ZnBiP14 (space group No. 62) / r2SCAN meta-GGA / Zn 3d PDOS at EF (states/eV/Zn atom) 0.004 / Bi 6s PDOS at EF (states/eV/Bi atom) 0.006 / Bi 6p PDOS at EF (states/eV/Bi atom) 0.86 / P 3p PDOS at EF (states/eV/P atom) 0.13
Sr5Al9 (space group No. 166) / r2SCAN meta-GGA / Sr 4d PDOS at EF (states/eV/Sr atom) 0.42 / Al 3p PDOS at EF (states/eV/Al atom) 0.33
Nb3Mo3Al2 (space group No. 155) / r2SCAN meta-GGA / Nb 4d PDOS at EF (states/eV/Nb atom) 1.18 / Mo 4d PDOS at EF (states/eV/Mo atom) 0.84 / Al 3p PDOS at EF (states/eV/Al atom) 0.37
CaMg2Cu (space group No. 129) / r2SCAN meta-GGA / Ca 3d PDOS at EF (states/eV/Ca atom) 0.62 / Cu 3d PDOS at EF (states/eV/Cu atom) 0.057